Computed values

r2SCAN predicts that triclinic SrCaAl₂Si₂N₆ (No. 1) has a rms displacement at 298 K (Sr, a) of 0.067 Å, a rms displacement at 298 K (Sr, b) of 0.078 Å, a rms displacement at 298 K (Sr, c) of 0.078 Å, a rms displacement at 298 K (Ca, a) of 0.077 Å, a rms displacement at 298 K (Ca, b) of 0.086 Å and a rms displacement at 298 K (Ca, c) of 0.084 Å. r²SCAN + spin-orbit coupling predicts that mobile holes (h⁺) in monoclinic Mg₂Ge₃O₈ (No. 12) has a Seebeck coefficient at 600 K (doping 1e+18 per cm³) of 858 μV/K, a Seebeck coefficient at 600 K (doping 1e+19 per cm³) of 659 μV/K, a Seebeck coefficient at 600 K (doping 1e+20 per cm³) of 461 μV/K and a Seebeck coefficient at 600 K (doping 1e+21 per cm³) of 264 μV/K. r²SCAN+rVV10 gives monoclinic cesium thallium chloride Cs₅TlCl₆ (No. 12) a rms displacement along one axis at 298 K (Cs) of 0.194 Å, a rms displacement along one axis at 298 K (Tl) of 0.196 Å and a rms displacement along one axis at 298 K (Cl) of 0.206 Å. r²SCAN + spin-orbit coupling predicts that monoclinic dithallium triselenide (No. 15) (remark: The undoped crystal's own electrons and holes change the coefficient by 10 μV/K or more up to 10¹⁸ per cm³ at 600 K and up to 10¹⁹ at 900 K, and the second set's often at heavier doping and lower temperature too. Those values, of which some even have their sign reversed, hang on the gap, and on giving electrons and holes the same relaxation time. r2SCAN usually makes a gap too narrow. HSE06 gives these bands a gap of 0.97 eV) has a undoped carriers of each sign (600 K) of 6.2e+16 per cm³ and a undoped carriers of each sign (900 K) of 1.7e+18 per cm³. HSE06 + spin-orbit coupling gives mobile holes (h⁺) in orthorhombic Cd₂ZnTe₂Se (No. 36) a Seebeck coefficient at 600 K (doping 1e+18 per cm³) of 547 μV/K, a Seebeck coefficient at 600 K (doping 1e+19 per cm³) of 354 μV/K, a Seebeck coefficient at 600 K (doping 1e+20 per cm³) of 187 μV/K and a Seebeck coefficient at 600 K (doping 1e+21 per cm³) of 60 μV/K. r2SCAN gives rhombohedral barium tungsten oxide Ba₃W₂O₉ (No. 167) a mean on site force constant (Ba) of 83 N/m, a mean on site force constant (W) of 769 N/m and a mean on site force constant (O) of 221 N/m. r2SCAN predicts that tetragonal Cu₂BeGeSe₄ (No. 121) has a mean phonon frequency (Cu) of 129 cm-1, a mean phonon frequency (Be) of 417 cm-1, a mean phonon frequency (Ge) of 188 cm-1 and a mean phonon frequency (Se) of 161 cm-1. r2SCAN predicts that pseudowollastonite (CaSiO3) (C2/c) has a static permittivity of 9.2. Measurements on CaSiO3 (wollastonite, P-1) find a static permittivity of 6.17 (293 K). r2SCAN gives ZrSi2O6 (C2/c) a rms displacement at 298 K (Zr, a) of 0.064 Å, a rms displacement at 298 K (Zr, b) of 0.064 Å, a rms displacement at 298 K (Zr, c) of 0.069 Å, a rms displacement at 298 K (Si, a) of 0.066 Å, a rms displacement at 298 K (Si, b) of 0.078 Å and a rms displacement at 298 K (Si, c) of 0.066 Å. r²SCAN and r²SCAN+rVV10 gives alpha-ZrI2 (P21/m) a static permittivity of 14.4. r²SCAN+U predicts that Cs2MnF5 (P4/mmm) (at 300 K) has a lattice thermal conductivity within one 100 nm grain (a) of 0.64 W/(m K), a lattice thermal conductivity within one 100 nm grain (b) of 0.64 W/(m K) and a lattice thermal conductivity within one 100 nm grain (c) of 1.4 W/(m K). r²SCAN + spin-orbit coupling predicts that mobile holes (h⁺) in rhombohedral lithium hexafluoroniobate (No. 148) (remark: The holes are so heavy that they may hop rather than move in bands, which the calculation assumes) has a Seebeck coefficient at 300 K (doping 1e+18 per cm³) of 881 μV/K, a Seebeck coefficient at 300 K (doping 1e+19 per cm³) of 683 μV/K, a Seebeck coefficient at 300 K (doping 1e+20 per cm³) of 484 μV/K and a Seebeck coefficient at 300 K (doping 1e+21 per cm³) of 286 μV/K. r²SCAN + spin-orbit coupling predicts that mobile holes (h⁺) in tetragonal terbium orthovanadate (No. 141) has a Seebeck coefficient at 900 K (doping 1e+18 per cm³) of 881 μV/K, a Seebeck coefficient at 900 K (doping 1e+19 per cm³) of 683 μV/K, a Seebeck coefficient at 900 K (doping 1e+20 per cm³) of 484 μV/K and a Seebeck coefficient at 900 K (doping 1e+21 per cm³) of 288 μV/K. r²SCAN+rVV10 predicts that tetragonal indium bismuth antimonide In₂BiSb (No. 122) (remark: without LO-TO splitting) has a top optical phonon of 174 cm⁻¹. r2SCAN gives triclinic PbCuAsO₄ (No. 2) (T/K = 300) a median free path (heat carriers) of 21 nm, a median speed (heat carriers) of 1.7 km/s and a median lifetime (heat carriers) of 12 ps. r²SCAN + spin-orbit coupling gives n-type carriers in CNAS (Ca₃Al₃NbSi₂O₁₄) a Seebeck coefficient at 300 K (doping 1e+18 per cm³) of -736 μV/K, a Seebeck coefficient at 300 K (doping 1e+19 per cm³) of -537 μV/K, a Seebeck coefficient at 300 K (doping 1e+20 per cm³) of -339 μV/K and a Seebeck coefficient at 300 K (doping 1e+21 per cm³) of -146 μV/K.